{"formula": "tetragonal Sc₅HfMn₄", "sg": "P4/mmm", "xc": "DFT-PBEsol", "density of states within about 0.2 eV of the Fermi level [states/eV per atom]": 1.509, "spin polarisation near the Fermi level [%]": -61.17, "shear modulus (Hill average) [GPa]": 33.99, "Young's modulus (Hill average) [GPa]": 89.45, "elastic constant C11 [GPa]": 116.0, "elastic constant C12 [GPa]": 62.36}
{"formula": "C4H5N3O5", "sg": "P-1", "xc": "DFT (LDA)", "remark": "doubtful", "hole mass (harmonic mean over directions) [m_e]": 3.569}
{"formula": "La2PdAs2", "sg": "P63/mmc", "case": "at 1.5 GPa", "xc": "DFT-r2SCAN", "lattice constant a [Å]": 4.379, "lattice constant c [Å]": 15.03, "density [g/cm³]": 7.105, "mean distance to the nearest neighbour [Å]": 2.864}
{"formula": "trigonal Yb₂O₂S", "sg": "P-3m1", "case": "at 3 GPa", "xc": "DFT-PBEsol", "bulk modulus [GPa]": 154}
{"formula": "monoclinic Nb₂O₅", "sg": "C2/m", "case": "+2.25% shear strain between [100] and [010]", "xc": "DD-r2SCANH", "calculated smallest direct gap [eV]": 5.253, "experimental value": "unstrained Nb2O5 (orthorhombic, Pbam): band gap = 3.5 eV"}
{"formula": "cubic IrMn₇", "sg": "Fm-3m", "case": "-1% uniaxial strain along [001]", "xc": "DFT-PBEsol", "density [g/cm³]": 11.00, "mean distance to the nearest neighbour [Å]": 2.482, "shortest distance from Ir to its first shell of neighbours [Å]": 2.482, "longest distance from Ir to its first shell of neighbours [Å]": 2.499, "mean transverse strain [%]": 0.362}
{"formula": "Pb2CdZnO2S2", "sg": "P3m1", "xc": "rVV10", "formation energy [eV per atom]": -1.0}
{"formula": "tetragonal Ca₃LaPd₄", "sg": "P4/mmm", "xc": "DFT-PBEsol", "formation energy [eV per atom]": -0.6}
{"formula": "triclinic C₆H₁₂Bi₂O₈", "sg": "P-1", "xc": "r2SCAN+D3(BJ)", "mean electron effective mass [electron masses]": 1.21}
{"formula": "hexagonal Mn₃S₂Se", "sg": "P6₃mc", "xc": "DFT (LDA)", "density of states within about 0.4 eV of the Fermi level [states/eV per atom]": 0.680, "spin polarisation near the Fermi level [%]": -58.53, "largest spin moment on one atom [μB]": 4.294}
{"formula": "rhombohedral CdGa₄Sb₄Se", "sg": "R3m", "xc": "DFT-r2SCAN", "density [g/cm³]": 5.504, "mean distance to the nearest neighbour [Å]": 2.616, "lattice constant a [Å]": 4.336, "lattice constant c [Å]": 53.22, "mean distance from the Ga site to its 4 nearest neighbours [Å]": 2.641}
{"formula": "hexagonal SrNiO3", "sg": "P63/mmc", "case": "+3% uniaxial strain along [1-100]", "xc": "DFT-PBEsol", "remark": "doubtful", "hole mass (harmonic mean over directions) [m_e]": 3.438}
{"formula": "Ti3Ru4Zn", "sg": "R-3m", "xc": "PET-OMat-S (machine-learned potential)", "shear modulus (Hill average) [GPa]": 78.74, "Young's modulus (Hill average) [GPa]": 208.3, "elastic constant C11 [GPa]": 303.1, "elastic constant C12 [GPa]": 145.0, "elastic constant C13 [GPa]": 141.4, "elastic constant C33 [GPa]": 300.2}
{"formula": "rhombohedral MgBi₂Te₄", "sg": "R-3m", "xc": "evGW0@PBEsol", "calculated band gap [eV]": 1.1}
{"formula": "rhombohedral GeBi₂Te₄", "sg": "R-3m", "case": "-3.6% uniaxial strain along [11-20]", "xc": "r2SCAN+rVV10", "mean electron effective mass [electron masses]": 0.12}
{"formula": "FeMnO3", "sg": "P21/m", "case": "at 8 GPa", "xc": "MACE-MPA-0 (machine-learned potential)", "volume [Å³ per atom]": 10}
{"formula": "trigonal SrLaZn₂Si₂", "sg": "P-3m1", "xc": "DFT-HSE06", "calculated band gap [eV]": 0.0}
{"formula": "tetragonal MnRu₂As", "sg": "P4/mmm", "case": "spins 120° spiral", "xc": "DFT-HSE06", "remark": "doubtful", "energy relative to the parallel start [meV per Mn atom]": 35.88}
{"formula": "trigonal Ca₂PI", "sg": "P3m1", "xc": "GW (G0W0 from PBE)", "calculated smallest direct gap [eV]": 3.386}
{"formula": "tetragonal PdCuAu₆", "sg": "I4/mmm", "xc": "DFT-PBEsol", "density [g/cm³]": 17.53, "mean distance to the nearest neighbour [Å]": 2.772, "lattice constant a [Å]": 4.013, "lattice constant c [Å]": 15.90, "mean distance from the Cu site to its 12 nearest neighbours [Å]": 2.779}
{"formula": "orthorhombic ScTaN₂O", "sg": "Fmmm", "xc": "DFT-r2SCAN", "mean electron effective mass [electron masses]": 0.94}
{"formula": "W4CuAgGa2", "sg": "Pm", "case": "-1.5% biaxial strain in the (001) plane", "xc": "DFT-HSE06", "density of states within about 0.2 eV of the Fermi level [states/eV per atom]": 0.364, "energy relative to the unstrained cell [meV/atom]": 8.017, "mean in-plane stress, positive in tension [GPa]": -5.270}
{"formula": "Cd6LaSc", "sg": "P4/mmm", "xc": "DFT-PBEsol", "volume [Å³ per atom]": 22}
{"formula": "triclinic C₁₆H₄Cl₄N₄", "sg": "P-1", "xc": "evGW0@r2SCAN", "calculated smallest direct gap [eV]": 3.342}